Simulation summary

| compound | space group | system | method | remark | substitutional energy [eV] |
|---|---|---|---|---|---|
| SiC | P3m1 | O substituting for C (site 1 of 5), 1 in 35 | HSE06 | - | 0.42 |
| Cd3Zn5S4Te4 | P3m1 | Sb substituting for Te (site 4 of 4), 1 in 12 | PBEsol | - | 1.18 |
| Cu3Pt | Pm-3m | substitutional tin on the platinum site, substituted fraction x = 1/8 | HSE06 | doubtful: it includes the strain energy of another functional's geometry | 0.07 |
| AlMn2Si | P4/mmm | substitutional gallium on the silicon site, substituted fraction x = 1/8 | PBEsol | - | 0.98 |
| paramontroseite vanadium dioxide | Pnma | substitutional chlorine on the oxygen site (site 1 of 2), substituted fraction x = 1/16 | r2SCAN | - | 2.38 |
| Ge2Pd4Si2Zr3 | C2/m | substitutional arsenic on the silicon site, substituted fraction x = 1/6 | r2SCAN | - | 0.57 |
| Cu4In3Sn | Pmm2 | substitutional lead on the indium site (site 2 of 3), substituted fraction x = 1/12 | r2SCAN | - | 0.35 |
| rutile iridium oxide | - | substitutional cadmium on the iridium site, substituted fraction x = 1/8 | PBEsol | - | 0.84 |
| Ga5PSb4 | I-4 | substitutional tin on the gallium site (next to 4 Sb), substituted fraction x = 1/20 | PET-OMat-S (machine-learned potential) | - | 0.60 |
| rhombohedral BaBiO3 | R-3 | Ga substituting for Bi (site 1 of 2), 1 in 6 | LDA | doubtful: it includes the strain energy of another functional's geometry | -1.46 |
| alpha-tin monosulfide | - | substitutional molybdenum on the tin site, substituted fraction x = 1/16 | PBEsol | doubtful: it relaxed to a cell whose proportions differ from the given one's by over 8% | 2.09 |
| C2Hf2N3Ti3 | C2 | substitutional germanium on the carbon site (next to 2 Hf and 4 Ti), substituted fraction x = 1/10 | PBEsol | - | 3.83 |